crystal, symmetry, method, result
BeTlCsF4, "P2_1/m, monoclinic", r2SCAN, mean Bader basin volume (Cs) 34.9 Å³; mean Bader basin volume (Tl) 27.0 Å³; mean Bader basin volume (Be) 1.3 Å³; mean Bader basin volume (F) 16.1 Å³
Sm3WO9B, "P6_3, hexagonal", r2SCAN, mean Bader basin volume (Sm) 14.9 Å³; mean Bader basin volume (W) 8.9 Å³; mean Bader basin volume (B) 1.4 Å³; mean Bader basin volume (O) 13.3 Å³
Np3CdK2O12, "P-1, triclinic", r²SCAN+U, mean Bader basin volume (K) 22.1 Å³; mean Bader basin volume (Cd) 14.4 Å³; mean Bader basin volume (Np) 13.8 Å³; mean Bader basin volume (O) 16.7 Å³
ZnPt2PdMg2Sc2, "P-4m2, tetragonal", r2SCAN, mean Bader basin volume (Sc) 10.4 Å³; mean Bader basin volume (Mg) 5.6 Å³; mean Bader basin volume (Pd) 23.1 Å³; mean Bader basin volume (Pt) 29.8 Å³; mean Bader basin volume (Zn) 20.1 Å³
NpAcCs2Se4, "P2/m, monoclinic", r²SCAN+rVV10, mean Bader basin volume (Cs) 39.4 Å³; mean Bader basin volume (Ac) 26.0 Å³; mean Bader basin volume (Np) 23.2 Å³; mean Bader basin volume (Se) 40.3 Å³
RhCu3O6, "R3, rhombohedral", r2SCAN, mean Bader basin volume (Cu) 7.9 Å³; mean Bader basin volume (Rh) 10.9 Å³; mean Bader basin volume (O) 10.5 Å³
PdIr2V2, "P4/mbm, tetragonal", r2SCAN, mean Bader basin volume (V) 9.1 Å³; mean Bader basin volume (Ir) 18.6 Å³; mean Bader basin volume (Pd) 17.1 Å³
Be2KCsCl6, "C2/c, monoclinic", r²SCAN+rVV10, mean Bader basin volume (Cs) 38.1 Å³; mean Bader basin volume (K) 21.1 Å³; mean Bader basin volume (Be) 2.1 Å³; mean Bader basin volume (Cl) 36.4 Å³
AlAg2Mg8, "Imm2, orthorhombic", r2SCAN, mean Bader basin volume (Mg) 8.8 Å³; mean Bader basin volume (Ag) 51.7 Å³; mean Bader basin volume (Al) 52.6 Å³
C8H5Br3FNO, "P-1, triclinic", r²SCAN+rVV10, mean Bader basin volume (C) 9.3 Å³; mean Bader basin volume (H) 5.7 Å³; mean Bader basin volume (O) 17.3 Å³; mean Bader basin volume (N) 13.1 Å³; mean Bader basin volume (Br) 33.8 Å³; mean Bader basin volume (F) 15.3 Å³
NiLa3, "Pnma, orthorhombic", r2SCAN, mean Bader basin volume (La) 30.5 Å³; mean Bader basin volume (Ni) 26.8 Å³
GaAu5Eu, "I-4m2, tetragonal", r2SCAN, mean Bader basin volume (Eu) 18.2 Å³; mean Bader basin volume (Au) 20.9 Å³; mean Bader basin volume (Ga) 13.9 Å³
MoW, "P2_1/m, monoclinic", r2SCAN, mean Bader basin volume (W) 16.5 Å³; mean Bader basin volume (Mo) 15.1 Å³
Fe4Nd2Ba2O11, "Cmmm, orthorhombic", r²SCAN+U, mean Bader basin volume (Ba) 21.4 Å³; mean Bader basin volume (Nd) 15.8 Å³; mean Bader basin volume (Fe) 8.0 Å³; mean Bader basin volume (O) 12.5 Å³
La4Rh4Ge3, C2/c, r2SCAN, mean Bader basin volume (La) 21.7 Å³; mean Bader basin volume (Rh) 21.9 Å³; mean Bader basin volume (Ge) 20.4 Å³
Bi3Se4, "Cmmm, orthorhombic", r²SCAN+rVV10, mean Bader basin volume (Bi) 25.0 Å³; mean Bader basin volume (Se) 33.4 Å³
Ba2PdPtO6, P-3m1, r2SCAN, mean Bader basin volume (Ba) 24.1 Å³; mean Bader basin volume (Pd) 10.9 Å³; mean Bader basin volume (Pt) 12.6 Å³; mean Bader basin volume (O) 13.1 Å³
Zn5Pd3Y2, "C2/c, monoclinic", r2SCAN, mean Bader basin volume (Y) 16.0 Å³; mean Bader basin volume (Pd) 21.3 Å³; mean Bader basin volume (Zn) 16.2 Å³
CaMnFeF6, P42nm, r²SCAN+U, mean Bader basin volume (Ca) 11.7 Å³; mean Bader basin volume (Mn) 10.2 Å³; mean Bader basin volume (Fe) 10.0 Å³; mean Bader basin volume (F) 15.2 Å³
ReK3F8, "P6_3mc, hexagonal", r2SCAN, mean Bader basin volume (K) 19.1 Å³; mean Bader basin volume (Re) 10.1 Å³; mean Bader basin volume (F) 14.6 Å³
SnPtSc, "P-62c, hexagonal", r2SCAN, mean Bader basin volume (Sc) 11.2 Å³; mean Bader basin volume (Pt) 26.0 Å³; mean Bader basin volume (Sn) 21.2 Å³
KPrGeSe4, P21, r²SCAN+rVV10, mean Bader basin volume (K) 22.2 Å³; mean Bader basin volume (Pr) 20.8 Å³; mean Bader basin volume (Ge) 14.7 Å³; mean Bader basin volume (Se) 36.6 Å³
Zn3CuPt6, "P2_1/m, monoclinic", r2SCAN, mean Bader basin volume (Pt) 17.2 Å³; mean Bader basin volume (Cu) 10.2 Å³; mean Bader basin volume (Zn) 10.0 Å³
Ti2AmO6, "C2/m, monoclinic", r2SCAN, mean Bader basin volume (Am) 15.5 Å³; mean Bader basin volume (Ti) 7.0 Å³; mean Bader basin volume (O) 13.5 Å³
AlW6V2, "C2/m, monoclinic", r2SCAN, mean Bader basin volume (V) 10.6 Å³; mean Bader basin volume (W) 17.9 Å³; mean Bader basin volume (Al) 8.6 Å³
AcO4N, "Pmmn, orthorhombic", r2SCAN, mean Bader basin volume (Ac) 21.5 Å³; mean Bader basin volume (N) 6.0 Å³; mean Bader basin volume (O) 13.9 Å³
PdBaSb, "P-6m2, hexagonal", r²SCAN+rVV10, mean Bader basin volume (Ba) 28.0 Å³; mean Bader basin volume (Pd) 27.3 Å³; mean Bader basin volume (Sb) 33.6 Å³
AuPt3Ba4, "Pmm2, orthorhombic", r2SCAN, mean Bader basin volume (Ba) 27.6 Å³; mean Bader basin volume (Pt) 33.6 Å³; mean Bader basin volume (Au) 33.2 Å³
CsLiSeO3·2H2O, "Cm, monoclinic", r2SCAN, mean Bader basin volume (Cs) 37.6 Å³; mean Bader basin volume (Li) 3.1 Å³; mean Bader basin volume (H) 1.8 Å³; mean Bader basin volume (Se) 17.9 Å³; mean Bader basin volume (O) 18.7 Å³
NiPt5Zn2, Pbam, r2SCAN, mean Bader basin volume (Ni) 10.3 Å³; mean Bader basin volume (Pt) 16.8 Å³; mean Bader basin volume (Zn) 9.7 Å³
Ga3RhZr3, "Cmcm, orthorhombic", r2SCAN, mean Bader basin volume (Zr) 16.0 Å³; mean Bader basin volume (Rh) 21.6 Å³; mean Bader basin volume (Ga) 19.1 Å³
Mn3NiIr12, P4/mmm, r2SCAN, mean Bader basin volume (Mn) 8.9 Å³; mean Bader basin volume (Ni) 9.5 Å³; mean Bader basin volume (Ir) 15.4 Å³